Calculated properties

SrCo2Ga9 (space group P6/mmm, hexagonal), point defect Pd_Co, 1 in 4 / r²SCAN+SOC / density of states within about 0.4 eV of the Fermi level 0.247 states/eV per atom
LaRhGa (space group P4/nmm, tetragonal), point defect Ge_Ga, 1 in 8 / DFT (PBEsol) / density of states within about 0.4 eV of the Fermi level 0.681 states/eV per atom
HfTi4C2N3 (space group R3m, rhombohedral), point defect S_C (next to 6 Ti), 1 in 8 / rMS-RPBEl / density of states within about 0.4 eV of the Fermi level 0.331 states/eV per atom
Mg3HfZr12 (space group P4/mmm), neutral Mg-on-Zr antisite (site 5 of 5), 32-atom cell / HISS / density of states within about 0.4 eV of the Fermi level 0.831 states/eV per atom
Ba2Sr8Mg (space group P4/mmm, tetragonal) / rev-vdW-DF2 / density of states within about 0.4 eV of the Fermi level 1.378 states/eV per atom
B11 TiAu (space group P4/nmm), Na substituting for Ti, 25% Na / revTPSS / density of states within about 0.4 eV of the Fermi level 1.061 states/eV per atom
Nb3CrAl2C2 (space group P3m1, trigonal), point defect Al_Nb[0] (site 3 of 3), 32-atom cell / MS2 / density of states within about 0.4 eV of the Fermi level 0.431 states/eV per atom
HfZr2AuN (space group P4/mmm, tetragonal) / vdW-DF-C09 / density of states within about 0.4 eV of the Fermi level 0.641 states/eV per atom / energy of mixing from Hf3AuN and Zr3AuN in the Pm-3m structure 0.725 meV/atom
Sr4Ti4O11 (space group Pmm2, orthorhombic), point defect V_O[0] (site 5 of 5), 38-atom cell / DFT (r2SCAN) / density of states within about 0.4 eV of the Fermi level 0.275 states/eV per atom / spin polarisation near the Fermi level 30.58 % / largest spin moment on one atom 0.407 μB
Ag2HgGeS2Te2 (space group Fmm2, orthorhombic), point defect Br_Te, 1 in 8 / hybrid DFT (HSE06) / density of states within about 0.4 eV of the Fermi level 0.125 states/eV per atom
GeSi6C (space group Pmm2), Sn substituting for Si (site 1 of 6), 1 in 48 / GFN1-xTB (tight binding) / density of states within about 0.4 eV of the Fermi level 0.104 states/eV per atom
Y2HfP3 (space group I4/mmm, tetragonal), point defect V_Hf[0], 30-atom cell / rev-vdW-DF2 / density of states within about 0.4 eV of the Fermi level 0.172 states/eV per atom
Sc4PdNi3 (space group R-3m, rhombohedral), point defect Au_Pd, 1 in 4 / r²SCAN+SOC / density of states within about 0.4 eV of the Fermi level 0.658 states/eV per atom
In6Sn (space group R-3, rhombohedral), point defect Cd_Sn, 1 in 5 / hybrid DFT (HSE06) / density of states within about 0.4 eV of the Fermi level 0.462 states/eV per atom
Hf2Zr2NbN5 (space group C2, monoclinic), point defect Na_Zr (site 1 of 2), 1 in 6 / DFT (r2SCAN) / density of states within about 0.4 eV of the Fermi level 0.268 states/eV per atom
AlB2-type manganese diboride, point defect Be_Mn, 1 in 8 / vdW-DF2 / density of states within about 0.4 eV of the Fermi level 0.333 states/eV per atom / spin polarisation near the Fermi level 0.27 % / net spin moment of the cell 4.332 μB / largest spin moment on one atom 2.438 μB